Computed values

With r²SCAN+rVV10, we obtain for W substituting for Mo in MoRu (space group P-6m2) (1 in 18) a substitution energy of 0.07 eV.

Calculations on copper replacing nickel (Cu$_{\mathrm{Ni}}$) in trigonal Ni$_{2}$CoSi$_{6}$ (space group P$\bar{3}$m1, No. 164) (12.5% Cu-doped) with DFT-PBE yield a density of states within about 0.4 eV of the Fermi level of 0.238 states/eV per atom.

With DFT-PBEsol, we obtain for cubic Bi$_{2}$Au (space group Fm$\bar{3}$m, No. 225) (remark: doubtful) a density of states within about 0.2 eV of the Fermi level of 0.271 states/eV per atom.

Calculations on the (11$\bar{2}$0) rhombohedral Mn$_{3}$Cd$_{2}$Te$_{5}$ surface (space group R3m, No. 160) (film 9.0 angstroms in thickness) with DFT-PBEsol (remark: not the ground state) yield a largest spin moment on one atom of 4.293 μB.

With DFT-PBE, we obtain for the (100) surface of GeSc2SeTe3 (space group Imm2) (8.7 Å film) an ionization energy of 4.68 eV.

With DFT-PBE, we obtain for antimony replacing niobium (Sb$_{\mathrm{Nb}}$) (4-fold site) in orthorhombic Nb$_{8}$N$_{5}$ (space group Cmmm, No. 65) (1 in every 16 substituted) a substitution energy of 4.43 eV.

Calculations on the (1 1 0) orthorhombic NiFe$_{3}$B$_{2}$ surface (space group Fmm2, No. 42) (film 5.4 angstroms in thickness) with DFT-PBEsol yield a density of states within about 0.2 eV of the Fermi level of 0.776 states/eV per atom, a spin polarisation near the Fermi level of -41.12 % and a largest spin moment on one atom of 2.666 μB.

With DFT-PBE, we obtain for gallium replacing silicon (Ga$_{\mathrm{Si}}$) (site 5 of 5) in monoclinic ordered Ge$_{0.375}$Si$_{0.625}$ (space group Pm, No. 6) (1 in every 20 substituted) a substitution energy of 0.44 eV.

Calculations on rhombohedral YLaGa$_{2}$O$_{6}$ (space group R32, No. 155) with DFT-r2SCAN yield a formation energy of -2.94 eV per atom.

Calculations on the (100) surface of GaAl2P3 (space group Imm2) (3.9 Å film) with BLYP+D3(BJ) yield an ionization energy of 5.48 eV.

With DFT (LDA), we obtain for the (10$\bar{1}$0) trigonal Sn$_{2}$MgBr$_{6}$ surface (space group P$\bar{3}$1m, No. 162) (film 12.2 angstroms in thickness) a mean distance to the nearest neighbour of 2.685 Å, a distance between the film's outermost nuclei of 9.906 Å and a shortest distance between two atoms of 2.533 Å.

With DFT-r2SCAN, we obtain for rhombohedral Ti$_{3}$HfLa$_{4}$O$_{14}$ (space group R$\bar{3}$m, No. 166) a hole mass (harmonic mean over directions) of 0.693 m_e and an energy of mixing from La2Ti2O7 and La2Hf2O7 in the Fd-3m structure of 2.185 meV/atom.